First-principles data

We ran DFT-r2SCAN on the (010) facet of Al4Cu2Ti3 (space group C2/m) (6.4 Å slab) and found that its vacuum work function is 4.53 eV. When a boron atom occupying a carbon lattice site (next to 3 Hf and 3 Ti) in TiHf3C2S2 (space group P3m1) (1 in every 8 substituted) is calculated with DFT-r2SCAN, the a is 3.352 angstrom, the cell length c is 11.84 angstrom, the ⟨d_NN⟩ (dopant site, 6-fold coordination) is 2.278 angstrom and the per-atom volume change ΔV/V_0 is 0.660 %. When Zr2Ru2Ir3Rh (space group Fmmm) is calculated with MACE-MPA-0 (machine-learned potential), the shear sound speed (polycrystalline) is 2.896 km s⁻¹ and the θ_D^el is 383.4 K. When the (10-11) facet of AlZn8Pt6 (space group R-3) (11.7 Å slab) is calculated with DFT-HSE06, the DOS within ~0.2 eV of E_F is 0.297 states/eV per atom.